Simulation summary

crystal  space group  system  theory  result  expt.
Ti3Al  P63/mmc  In substituting for Al, 1 in 6  DFT-LDA  substitution energy E_sub 0.4 eV  -
CsSbF6 (caesium hexafluoroantimonate)  No. 148  (11-20) facet, d_slab = 7.6 Å  HSE06@PBE  calculated minimum direct band gap 8.036 eV  -
AlAs (aluminium arsenide)  No. 119  substitutional Ge impurity at the As site, -1% biaxial strain in the (001) plane, 1/27 doping  B3LYP  calculated largest gap near EF 1.495 eV; calculated highest occupied to lowest unoccupied eigenvalue gap 0.483 eV; M_tot per cell 1 μ_B; highest spin moment of any atom 0.183 μ_B  undoped AlAs (phase not stated): band gap = 2.24 eV (4 K)
gamma′-TaCo3  -  (111) facet, d_slab = 4.1 Å  MS2  workfunction 4.9 eV  -